DFT results

## PdIn(100) surface (C2/m), 12.2 Å thick layer
HISS results
WF: 4.30 eV

## Rh2Au3Zn4(10-10) surface (P-3m1), 11.1 Å thick layer
r²SCAN results
WF: 4.69 eV

## CoPtNiAl (R3m), (11-20) surface, 6.7 Å film
HSE results
remark: doubtful
WF: 4.59 eV

## TiNb10(001) surface (C2/m), 12.3 Å thick layer
HISS results
WF: 3.62 eV

## SrNiGa3(100) surface (I4mm), 4.3 Å thick layer
HSE12s results
WF: 3.37 eV

## HfNbAg(001) surface (P4/nmm), 9.6 Å thick layer
HSE results
WF: 3.94 eV

## Ga4AlPSb4(100) surface (Imm2), 6.4 Å thick layer
GGA-PBEsol results
remark: doubtful
WF: 4.69 eV

## LaNiSi2(11-20) surface (R-3m), 3.9 Å thick layer
r²SCAN results
WF: 3.76 eV

## D03 Fe3Ge(110) surface, 8.0 Å thick layer
MGGAC results
WF: 4.74 eV

## Co2PtNi2Al5 (P4/mmm), (110) surface, 4.0 Å film
r²SCAN results
WF: 4.85 eV

## BaCaGa(101) surface (P4/nmm), 8.6 Å thick layer
vdW-DF3-opt2 results
WF: 2.62 eV

## beta-tungsten monoboride(100) surface, 6.3 Å thick layer
LDA results
WF: 4.73 eV